[r2SCAN+rVV10] α-AlF3(01-12), 5c site, reaction Al* + 3 F* + SiCl4(g) → Al vacancy + AlF2Cl(g) + SiFCl3(g) at a top Al atom (originally bonded to 5 F), 1.92 nm^2 surface supercell (remark: this method missed its lab check on which materials etch): overall reaction energy per atom removed = 5.36 eV
[hybrid DFT (HSE06)] fluorite CaF2, missing fluorine atom adjacent to chlorine incorporated on the fluorine sublattice, in the energetically most favorable arrangement on its migration route (remark: not checked against measurements): relaxation volume (charge +1, Fermi level at the valence band top) = 16.3 Å³, relaxation volume (charge +1, Fermi level at the conduction band bottom) = 28.5 Å³
[r2SCAN on PBEsol geometries] CuAl2 [I4/mcm, No. 140], copper atoms randomly occupying aluminum lattice sites, 2.9 defects per 100 lattice sites, i.e. 4% of the Al sublattice: rough share of the projected density of states at the Fermi level (on Cu) = 58 %, rough share of the projected density of states at the Fermi level (on Al) = 42 %
[rev-vdW-DF2//r2SCAN+rVV10] 4H-SiC(0001), with one H on each top Si atom, after adsorbing 2.0 HF per nm², reaction HF(g) → HF(surface, split or whole), 0.98 nm^2 surface supercell (remark: r2SCAN+rVV10 missed its lab check on metals; a rebuilt layer, which a real surface needn't reach; on the hexagonally stacked one of this polytype's two terraces): mean reaction energy (from zero up to this coverage) = -0.84 eV, mean reaction energy (from 1.0 per nm² up to this coverage) = -1.72 eV
[HSE06 ΔSCF on r2SCAN+rVV10 geometries] bare monoclinic HfO2(001), C atom (in C2H5S; bonded to 2 H, C and S) of reacted EtSH (split into C2H5S (on Hf) and H (on O)), coverage 0.95 per nm² (remark: not checked against measurements; the surface is metastable, as it has a lower form; other products may be lower): core-level C 1s binding-energy shift (relative to C bonded to 2 H, C and S in gaseous EtSH) = -1.11 eV
[ωB97X-D3(BJ)] gaseous SeBr2⁺, doublet, cation of: selenium dibromide: Se-Br distance (center to ligand) = 2.216 Å, Br-Se-Br angle = 104 degrees
[DFT (r2SCAN)] ZnO, bromine incorporated on the oxygen sublattice: distance from the Br atom to its nearest neighbour, Zn (charge +1) = 2.42 Å, displacement of the Br atom from the lattice site (charge +1) = 0.07 Å
[r2SCAN+rVV10] 180° domain boundary on (10-10) in wurtzite CuBr, zigzag-type domain wall, IDB* configuration, strained biaxially by +3% transverse to the polar axis (remark: not checked against measurements; small changes of the gap are unreliable): calculated band gap (of a single domain, on the supercell's k-mesh) = 0.9 eV, calculated band gap (with the walls, on the supercell's k-mesh) = 0.9 eV, valence band edge relative to a single domain's = -0.03 eV, conduction band edge relative to a single domain's = -0.03 eV
[HSE06+rVV10 on r2SCAN+rVV10 geometries] Co/1H-MoTe2 free-standing monolayer with one Te2 double vacancy, both Te atoms of a column removed (one Co atom) (remark: not checked against measurements; assumes that the spin changes freely; leaving the opening costs more): barrier to pass through the sheet from where it lands = 0.89 eV
[scalar-relativistic r2SCAN] two-atom system of uncharged N and Ni in free space, screened-to-unscreened ratio of the internuclear potential, for the lowest state found (remark: not checked against measurements): screening function (0.9 Å apart) = 0.0105, screening function (1 Å apart) = 0.00623, screening function (1.1 Å apart) = 0.00323, screening function (1.2 Å apart) = 0.00117, screening function (1.3 Å apart) = -0.000183, screening function (1.4 Å apart) = -0.000997
[RPBE] coincidence interface of Si-terminated CoSi2(111) with bcc Ta(110), surface cell ratio 5:8, misorientation 24.7°, Ta strain ε1 = 0.5%, ε2 = -1.5% (remark: not checked against measurements; an idealized interface): work of cleaving inside the CoSi2, leaving its interfacial layer attached = 2.37 J/m²
[DFT (r2SCAN)] amorphous multicomponent oxide with In, Ga and Zn cations in a mole ratio of 3:1:2, In atom (with a share of the trapped electrons; neighbours O at 2.15, 2.16, 2.22 and 2.31 Å; nearest metal In at 2.82 Å; 2.38 Å from the defect) at interstitial H (charge -1; as a hydroxyl; nearest metals Zn at 2.3 Å, In at 2.4 Å, In at 2.7 Å, In at 2.8 Å and In at 3.0 Å) (remark: such values missed their lab check, which had only other elements; a learned potential made the glass; metals trap two of the electrons, and in HSE06 such forms are almost never as stable as charge +1; includes a lasting rearrangement of the glass): quadrupole coupling C_Q of ¹¹⁵In = 220 MHz, field-gradient asymmetry η = 0.39